{"formula": "WTeSe", "case": "2D sheet, +0.75% biaxial strain in its plane", "xc": "DFT (PBEsol)", "minimum optical phonon frequency ω_min at the Γ point (imaginary modes negative) [cm-1]": 80.06}
{"formula": "rhombohedral Sb2Te3", "sg": "#166", "case": "-4.5% biaxial strain in the (0001) plane, other dimensions held", "xc": "MACE-MPA-0+D3(BJ) (machine-learned potential)", "minimum optical phonon frequency ω_min at the Γ point (imaginary modes negative) [cm-1]": 64.93}
{"formula": "hexagonal La2O2S", "sg": "#164", "case": "+1.5% biaxial strain in the (0001) plane, other dimensions held", "xc": "RPBE", "minimum optical phonon frequency ω_min at the Γ point (imaginary modes negative) [cm-1]": 97.62}
{"formula": "AsTaBr8", "sg": "P2/m", "case": "on the lattice of SbTaBr8", "xc": "PET-OMat-S+D3(BJ) (machine-learned potential)", "minimum optical phonon frequency ω_min at the Γ point (imaginary modes negative) [cm-1]": -77.52}